Calculated properties

compound, space group, case, method, remark, result
CuAu-I ordered InGaAs2, P-4m2, "Cd on Ga's site, an ordered alloy, in its lowest form at each charge", DD-r2SCAN, not checked against measurements, "trace of the relaxation volume tensor for q = -1, E_F at the VBM 10.0 Å³; relaxation volume in charge state -1 with the Fermi level at the conduction band minimum -5.9 Å³; strain derivative of the defect formation energy, dE_f/dε, for biaxial tension in the (001) plane, q = -1, E_F at the VBM -22 meV/%; change in formation energy per unit tensile strain under uniaxial stress along [100] of the tetragonal cell, charge state -1, Fermi level at the valence band maximum -11 meV/%"
non-crystalline Ga-Zn oxide of metal composition Ga:Zn = 1:2, -, "Zn atom (bonded to 4 O; 3.98 Å from the defect) at an O vacancy holding two H (charge +2; as one H on metal and a hydroxyl; the missing O was bonded to 1 Ga and 3 Zn; nearest metals Ga at 1.7 Å, Zn at 2.3 Å, Zn at 2.8 Å, Zn at 3.0 Å and Zn at 3.4 Å)", HSE06 on r2SCAN geometries, such values missed their lab check; a learned potential made the glass, ⁶⁷Zn quadrupole coupling C_Q (eQV_zz/h) -28.1 MHz
otherwise clean AlAs(110), -, "reaction SH* → S* + H* (decomposition of an adsorbed fragment; the group's H moves to a surface As atom that is three or more bonds from its site, and its S atom bonds to a surface Al atom that is two bonds from its site) at two bonded surface atoms (Al-SH and As-H), 1.36 nm² cell", r2SCAN+rVV10, this method missed its lab check on barriers; the products lie above the transition state; the saddle covers only part of the step, energy barrier 0.51 eV
"the aqueous oxidation of the Si-Si bond of SiHF-Si on an edge of a ten-atom cage cut from silicon and capped with H, as on a (100) face (a cluster model of silicon) by H2O2 with HCl", -, "3 further explicit waters, etchant at 1 mol/L, its parts already together, one-step oxidation", ωB97M-V/SMD//B3LYP-D4, this method missed its lab check, "electronic energy ΔE of the prereaction complex referenced to the free reactants -21.1 kJ mol⁻¹; electronic energy of the transition state relative to the separated reactants (3 Si-O bonds form, Si-Si breaks, O-O breaks and 2 H transfers) 27.5 kJ/mol; E_elec(PC) rel. to isolated reactants -538.8 kJ mol⁻¹"
AlN, -, "Os_{Al}, total magnetic moment 0 μB for q = +1 and 1 μB for q = 0", r²SCAN, such values missed their lab check, "Franck–Condon relaxation energy in charge state +1 after a vertical transition from charge state 0 0.76 eV; Huang-Rhys parameter for charge state +1, from the relaxed geometry of charge state 0 14; ħω_eff, charge state q = +1, along the +1/0 configuration coordinate 47 meV; Franck–Condon relaxation energy in charge state 0 after a vertical transition from charge state +1 0.72 eV; Huang-Rhys parameter for charge state 0, from the relaxed geometry of charge state +1 14; ħω_eff, charge state q = 0, along the +1/0 configuration coordinate 44 meV"
the reaction Al(CH3)2Cl* → Al(CH3)2* + Cl* on Al/Ni-terminated NiAl(110) precovered with 3.0 (EtCp) per nm², -, 1.64 nm² cell, optB88-vdW//rev-vdW-DF2, the same calculation in rev-vdW-DF2 missed its lab check on clean surfaces' barriers; it may split as it lands; getting through the layer probably has a higher barrier, activation barrier relative to the adsorbed reactant 1.22 eV
"(110) face of hydroxylated rutile SnO2 (terminal OH: 4.7 nm⁻², bridging OH: 4.7 nm⁻²) with 4.7 OH nm⁻² replaced by Br", -, surface unit cell of 1.29 nm², RPBE//r2SCAN+rVV10, sensitive to the slab's thickness, "ΔV_vac relative to the unmodified surface, referenced to the bulk-like potential in the slab interior 0.25 eV"
the reaction IrCl(CO)3* → IrCl(CO)2* + CO* on Si-terminated IrSi(011) (axes b < a < c) precovered with 7.6 I per nm², -, 1.57 nm² cell, harmonic transition-state theory on RPBE//rev-vdW-DF2, "no saddle was found on the path; may be too fast, as any rise to the separated fragments isn't counted", "log10(s_r) at 300 °C, with s_r the reactive sticking coefficient without blocking by the layer -11.2"
oxygen vacancy near the a-SiO2/β-Ga2O3(-201) interface, -, "6.1 Å into the β-Ga2O3 layer from interface 1, site with 4 gallium neighbours", HSE06, one site in one model; not converged with the cell's size; this method missed its lab check, (+2/0) charge transition level above the VBM of β-Ga2O3 3.30 eV; transition level below conduction band of β-Ga2O3 (+2/0) 0.89 eV; (+2/0) charge transition level above the VBM of amorphous SiO2 4.12 eV; (+2/0) charge transition level below the CBM of amorphous SiO2 3.35 eV
oxygen vacancy with incorporated sulfur near the interface between amorphous HfO2 and the amorphous SiO2 beneath it, -, distance from interface 1 into the amorphous HfO2: 1.2 Å, HSE06, one site in one model; a nearby site is lower; a lower state of another sort isn't counted; a lower structure may be missing; includes a wider rearrangement of the stack; not checked against measurements, "binding energy of S relative to a free S atom (positive if bound), charge state +2 before and after binding 2.30 eV; binding energy of S relative to a free S atom (positive if bound), Fermi level at midgap of amorphous HfO2 3.81 eV"
amorphous In-Ga-Zn oxide (In:Ga:Zn = 1:1:4), -, "Zn atom (bonded to 3 O and 1 H; to 4 O without the defect; 1.80 Å from the defect) at an O vacancy holding two H (charge +2; as one H on metal and a hydroxyl; the missing O was bonded to 1 In, 1 Ga and 2 Zn; nearest metals Ga at 1.9 Å, Zn at 2.0 Å, In at 2.6 Å, Ga at 3.3 Å and Zn at 3.5 Å)", LAK on r2SCAN geometries, such values missed their lab check; a learned potential made the glass; the structure isn't a minimum in HSE06, ⁶⁷Zn quadrupole coupling C_Q (eQV_zz/h) -21.5 MHz
H-terminated Ge(110) (one H per surface Ge atom), -, "etch step (*Ge)(*GeH)GeF2 + HF(g) → (*GeH)GeF3 + *GeH (HF breaking the Ge-Ge back bond; once the site has reacted with 1 HF), 1.36 nm² supercell", r2SCAN+rVV10, "its k-points omit Γ, so the gap may be too wide", "slab valence band maximum (VBM) including surface states, relative to vacuum, before reaction -5.24 eV; energy of the lowest unoccupied state of the initial slab, referenced to vacuum -3.19 eV"